With optB88-vdW//rev-vdW-DF2, we obtain for Ru(Me-amd)2(CO)2 adsorbed on Ru(10-15) precovered with 23.6 B per nm² (1.69 nm² cell, Me-amd: N,N'-dimethylacetamidinate) (remark: the same calculation in rev-vdW-DF2 missed its lab check on clean surfaces; an adsorbed state may be short-lived; the search may have missed a lower arrangement of the layer; the clean surface was searched harder than the layer; it binds differently on the clean surface) a change in adsorption energy from the clean surface (positive if weaker) of 1.83 eV.